{"compound": "TiMnGaC", "space_group": "P-6m2", "system": "neutral Mn vacancy, 32-atom cell, from the pure elements", "method": "r²SCAN", "formation energy [eV]": 2.50}
{"compound": "beta-CuCNS", "space_group": "#160", "system": "Hf_Cu, 1 in 8", "method": "r²SCAN", "net spin moment of the cell [μB]": 3.002}
{"compound": "monoclinic Al2Zn2Au5", "space_group": "#12", "system": "(001) face, 15.5 Å film", "method": "PET-OMAD-S (machine-learned potential)", "remark": "doubtful: the cells may differ in a second way, such as a distortion that only some of them made, so their differences needn't come from the stated change", "surface energy [J/m²]": 0.80}
{"compound": "V2GaC", "space_group": "P63/mmc", "system": "As substituting for Ga, 1 in 8", "method": "HSE06", "substitution energy [eV]": 0.15}
{"compound": "SrY4In5", "space_group": "P4/mmm", "system": "(101) surface, 11.1 Å film", "method": "r²SCAN", "mean distance to the nearest neighbour [Å]": 3.199, "distance between the film's outermost nuclei [Å]": 10.07, "shortest distance between two atoms [Å]": 3.091}
{"compound": "orthorhombic Ga2Nb5TaN2", "space_group": "#38", "method": "PET-OMat-S (machine-learned potential)", "transverse speed of sound in a polycrystal [km/s]": 2.959, "elastic Debye temperature [K]": 401.0}
{"compound": "cubic V2Nb", "space_group": "#227", "method": "MS-B86bl", "density of states within about 0.4 eV of the Fermi level [states/eV per atom]": 1.275}
{"compound": "rhombohedral AgYSSe", "space_group": "#166", "system": "(10-11) face, 11.2 Å film", "method": "MS1", "ionization energy [eV]": 5.28}
{"compound": "hexagonal AlNbZrC", "space_group": "#187", "method": "HSE06", "remark": "doubtful: it includes the strain energy of another functional's geometry", "formation energy [eV per atom]": -0.73}
{"compound": "triclinic Sn2Pb8S5Se5", "space_group": "#2", "system": "Sb_Sn, 1 in 4", "method": "HSE06", "calculated widest gap near the Fermi level [eV]": 0.273, "calculated gap between filled and empty levels [eV]": 0.000}
{"compound": "orthorhombic InAu2", "space_group": "#36", "system": "Ge_In, 1 in 12", "method": "r²SCAN+SOC", "density of states within about 0.4 eV of the Fermi level [states/eV per atom]": 0.258}
{"compound": "Mg2Sc2Pd", "space_group": "I4/mmm", "method": "r²SCAN", "lattice constant a [Å]": 3.301, "lattice constant c [Å]": 19.41, "density [g/cm³]": 3.845, "mean distance to the nearest neighbour [Å]": 2.935, "shortest distance between two atoms [Å]": 2.837}
{"compound": "monoclinic Pd2Pt3Ba8", "space_group": "#12", "system": "(110) face, 7.6 Å film", "method": "r²SCAN+rVV10+SOC", "density of states within about 0.2 eV of the Fermi level [states/eV per atom]": 0.618}
{"compound": "monoclinic CaO2 (calcium dioxide)", "space_group": "#15", "system": "(010) face, 5.3 Å film", "method": "HISS", "calculated band gap [eV]": 3.36}
{"compound": "cubic SnInSr2", "space_group": "#225", "system": "(110) face, 11.3 Å film", "method": "r²SCAN", "calculated band gap [eV]": 0.00}
{"compound": "rhodochrosite (manganous carbonate)", "space_group": "#167", "system": "V_Mn^{0}, 40-atom cell", "method": "PBEsol", "net spin moment of the cell [μB]": 3, "largest spin moment on one atom [μB]": 4.107}
{"compound": "Zr6GaBi", "space_group": "Pm-3", "system": "Hf substituting for Zr, 1 in 24", "method": "MACE-MPA-0 (machine-learned potential)", "substitution energy [eV]": 0.23}
{"compound": "orthorhombic TaBa2As3", "space_group": "#63", "system": "Cu_i^{0}, 24-atom cell, from the pure elements", "method": "r²SCAN", "formation energy [eV]": 1.33}
{"compound": "tetragonal Ga4CuNi3Ca2", "space_group": "#115", "system": "Cu_Ga^{0} (site 3 of 3), 30-atom cell", "method": "HSE06", "density of states within about 0.4 eV of the Fermi level [states/eV per atom]": 0.379}
{"compound": "tetragonal Pd9Hf2La", "space_group": "#123", "system": "Pt_Pd (site 1 of 4), 1 in 18", "method": "r²SCAN", "lattice constant a [Å]": 4.057, "lattice constant c [Å]": 12.17, "mean distance from the doped site to its 12 nearest neighbours [Å]": 2.960, "change in volume per atom [%]": 0.180}
{"compound": "α-SrGeP2O8", "method": "vdW-DF", "calculated widest gap near the Fermi level [eV]": 4.597, "calculated gap between filled and empty levels [eV]": 4.597}
{"compound": "delta-elemental chromium", "system": "(111) face, 4.2 Å film", "method": "r²SCAN", "remark": "doubtful", "mean distance to the nearest neighbour [Å]": 2.490, "distance between the film's outermost nuclei [Å]": 3.992, "shortest distance between two atoms [Å]": 2.487}
{"compound": "monoclinic BiInS", "space_group": "#12", "system": "nanosheet, 2 layers", "method": "rVV10", "electron affinity [eV]": 4.24}
{"compound": "tetragonal Ag3Au12Mn", "space_group": "#123", "system": "Mn_Au^{0} (site 3 of 5), 32-atom cell", "method": "r²SCAN", "density of states within about 0.4 eV of the Fermi level [states/eV per atom]": 0.310, "spin polarisation near the Fermi level [%]": -4.95, "net spin moment of the cell [μB]": 13.4, "largest spin moment on one atom [μB]": 4.456}